DFT results

Ta₂B (I4/mcm) by r²SCAN -> PDOS(EF) of tantalum 5d orbitals per eV per atom of Ta 0.56, PDOS(EF) of boron 2p orbitals per eV per atom of B 0.067
Pa₃P₄ (I4̄3d) by r²SCAN -> PDOS(EF) of protactinium 6d orbitals per eV per atom of Pa 0.64, PDOS(EF) of protactinium 5f orbitals per eV per atom of Pa 2.32, PDOS(EF) of phosphorus 3p orbitals per eV per atom of P 0.10
PdCuAu₂ (P4/mmm) by r²SCAN -> PDOS(EF) of palladium 4d orbitals per eV per atom of Pd 0.29, PDOS(EF) of copper 3d orbitals per eV per atom of Cu 0.093, PDOS(EF) of gold 5d orbitals per eV per atom of Au 0.086
MnAu6Ge (I4/mmm) by r²SCAN -> PDOS(EF) of manganese 3d orbitals per eV per atom of Mn 0.29, PDOS(EF) of gold 5d orbitals per eV per atom of Au 0.077, PDOS(EF) of germanium 4s orbitals per eV per atom of Ge 0.087, PDOS(EF) of germanium 4p orbitals per eV per atom of Ge 0.39